monoclinic HfO2 (P21/c), Sn on Hf's site next to interstitial F
functional: PBE0
remark: Sn_Hf–F_i can rearrange into a lower defect; the host may rearrange around F_i(0); F_i can rearrange into a lower defect
Eb (positive means attraction) for (Sn_Hf–Fᵢ)⁰ formed from Sn_Hf⁰ + Fᵢ⁰: -0.03 eV